Computed values

Q: What does LDA give for the (100) surface of LiBaGaP2 in C2/m (10.8 Å film) (remark: doubtful: it includes the strain energy of another functional's geometry)?
A: The surface energy is 1.0 J/m².

Q: What does PBEsol give for a vacancy-ordered double perovskite cesium tellurium bromide(111) slab (6.3 Å thick film)?
A: The ionization energy is 6.0 eV.

Task: estimate the PET-OMAD-S (machine-learned potential) result for ordered Hg0.4Zn0.6Se0.6S0.2Te0.2 in Pm.
Answer: bulk modulus 55 GPa

Q: What does PET-OMat-S (machine-learned potential) give for neutral antisite indium on the gallium sublattice (In_Ga) (site 4 of 4) in ordered In0.5Ga0.5P0.75As0.25 in P1 (32-atom supercell, referenced to the pure elements)?
A: The formation energy is 0.3 eV.

Q: What does r2SCAN give for Pd25Ge9 in P-3?
A: The formation energy is -0.4 eV per atom.

Task: estimate the r2SCAN result for a Pt2PdB(100) slab in Cmcm (8.4 Å thick film).
Answer: mean distance to the nearest neighbour 2.156 Å, distance between the film's outermost nuclei 6.828 Å and shortest distance between two atoms 2.060 Å

Q: What does r2SCAN give for a Mo3MnGa2C2(11-20) slab in P3m1 (6.0 Å thick film)?
A: The mean distance to the nearest neighbour is 2.166 Å, the distance between the film's outermost nuclei is 4.836 Å and the shortest distance between two atoms is 1.952 Å.

Q: What does PBEsol give for a SrMg2PtGa(100) slab in I4mm (8.7 Å thick film)?
A: The work function is 3.4 eV.

Q: What does WC give for the (110) surface of SrGaTaO5 in C2/c (10.4 Å film)?
A: The electron affinity is 2.1 eV.

Q: What does HSE06 give for a BaSiTe3(001) slab in P-1 (7.9 Å thick film)?
A: The theoretical smallest direct gap is 2.036 eV.

Q: What does r2SCAN+D3(BJ) give for an AuCu2Sn4(0001) slab in R-3m (8.9 Å thick film)?
A: The theoretical band gap is 0.0 eV.

Task: estimate the r2SCAN result for a manganese-for-cobalt substitution (Mn_Co) in NbIr2Co in P4/mmm (substitution level 1/8) (remark: doubtful).
Answer: lattice constant a 3.895 Å, lattice constant c 3.740 Å, mean distance from the doped site to its 12 nearest neighbours 2.740 Å and change in volume per atom 2.013 %

Task: estimate the HSE06 result for Ge substituting for V (site 1 of 2) in monoclinic InVO4 in C2/m (1 in 4).
Answer: lattice constant a 10.32 Å, lattice constant b 9.439 Å, lattice constant c 7.041 Å, mean distance from the doped site to its 4 nearest neighbours 1.749 Å and change in volume per atom 0.320 %

Q: What does r2SCAN+rVV10 give for a neutral Ni-on-Pt antisite (next to 2 Fe, 6 Ni and 4 Pt) in FePt3Ni2 in Cmmm (36-atom cell)?
A: The density of states within about 0.4 eV of the Fermi level is 0.788 states/eV per atom, the spin polarisation near the Fermi level is -59.52 %, the net spin moment of the cell is 38.4 μB and the largest spin moment on one atom is 3.438 μB.

Task: estimate the r2SCAN result for BaMgCuSe3 in Cmcm.
Answer: density of states within about 0.4 eV of the Fermi level 0.641 states/eV per atom

Task: estimate the HSE06 result for a film, in (001) orientation, of BaY3Ru (approximately 13 Å thick, indexed in the unit cell of the ordered structure).
Answer: density of states within about 0.2 eV of the Fermi level 0.806 states/eV per atom

Q: What does PBEsol give for an AgSnCl3(0001) slab in R-3 (12.0 Å thick film)?
A: The surface energy is 0.0 J/m².

Q: What does r2SCAN give for a film, in (110) orientation, of PdNiCu4 (approximately 9 Å thick, with Au on the outermost Cu sites)?
A: The work function is 5.2 eV.

Task: estimate the PET-OMAD-S (machine-learned potential) result for In4Al2P3SbAs2 in R3.
Answer: formation energy -0.2 eV per atom

Task: estimate the LDA result for Zr3PTe14 in P1 (short dopant–dopant distance) (remark: doubtful: it includes the strain energy of another functional's geometry).
Answer: interaction energy of the pair (negative for attraction) -0.362 eV

Task: estimate the HSE06 result for MnNi4Ge in C2/m.
Answer: theoretical band gap 0.0 eV

Q: What does PBEsol give for a LaPdGa2Si(100) slab in Imm2 (6.3 Å thick film)?
A: The surface energy is 1.3 J/m².

Task: estimate the rev-vdW-DF2 result for a neutral tungsten monovacancy (v_W) (site 1 of 3) in VW3Se8 in Pmm2 (periodic cell with 24 atoms).
Answer: density of states within about 0.4 eV of the Fermi level 0.382 states/eV per atom

Task: estimate the r2SCAN result for Sr2ZnAl3 in Cm.
Answer: density of states within about 0.2 eV of the Fermi level 0.379 states/eV per atom